DFT results

SrCaPt2Ga in Imm2 | HSEsol | V/N: 21.9 Å^3/atom
In3GaAs2NSb in Cm | PBEsol | V/N: 24.5 Å^3/atom
MgCu2SnTe4 in I-42m | PBEsol | V/N: 29.3 Å^3/atom
Cu2GaBiO6 in R3 | r2SCAN | V/N: 10.8 Å^3/atom
ZrPd2Au in I4/mmm | OFR2 | V/N: 16.4 Å^3/atom
LiTaOsPb in F-43m | SCAN | V/N: 16.0 Å^3/atom
In3GaP2Sb2 in R3m, +3.6% biaxial strain in the (0001) plane | PBEsol | V/N: 29.8 Å^3/atom
LiICl2 in P6_3/mmc | PBEsol | V/N: 26.4 Å^3/atom
SrCu2SiAs in I4mm | r2SCAN+rVV10 | V/N: 17.6 Å^3/atom
Ba2Ra4As3I3 in P-1 | r2SCAN | V/N: 44.9 Å^3/atom
Cs2NaAt3 in P-3m1 | PET-MAD-S 1.6 (machine-learned potential) (remark: doubtful: it relaxed to a cell whose proportions differ from the given one's by over 8%) | V/N: 53.7 Å^3/atom
CdMgSSe in R3m, -1.5% biaxial strain in the (0001) plane | MS-PBEl | V/N: 25.8 Å^3/atom
HgGa4P4Se in R3m, -0.75% biaxial strain in the (0001) plane | r2SCAN+D3(BJ) | V/N: 21.1 Å^3/atom
Ba3GeO in Pm-3m | LDA | V/N: 29.3 Å^3/atom
ZnLaRu2Ge2 in P4mm | HSE06 | V/N: 19.2 Å^3/atom
W3MoSe2Te6 in P3m1, +2.4% uniaxial strain along [1-100] | r2SCAN+rVV10 | V/N: 24.7 Å^3/atom